| formula | space group | theory | mean distance from P to its 3 nearest neighbours [Å] | mean distance from As to its 3 nearest neighbours [Å] |
|---|---|---|---|---|
| Ca₂Zn₂AsPH₂ | Cm, #8 | r2SCAN meta-GGA | 2.405 | 2.481 |
| Ba₂Sr₂Au₄As₃P | C2, #5 | r2SCAN meta-GGA | 2.458 | 2.584 |